Calculated properties

Within r²SCAN, BaLaRu<sub>2</sub>O<sub>6</sub> [Cmmm, no. 65] is found to have a ρ<sub>calc</sub> of 7.51 g/cm3, a decomposition energy ΔE<sub>d</sub> (compound minus competing phases) of 59 meV per atom, an E<sub>coh</sub> per atom of 5.74 eV per atom and a N(E<sub>F</sub>) of 0.29 per eV per atom.
BeSiP2 [I-42d] was studied in r²SCANh, where its calculated band-gap energy equals 1.93 eV.